compound, symmetry, system, theory, result
In3GaAl2Sb5P, No. 8, with the lattice vectors of In3GaAl2As5P, LDA, hole effective mass (harmonic mean over directions) 0.163 m_e
SbTaO4, No. 36, -, PET-OMAD-S (machine-learned potential), compression modulus 70 GPa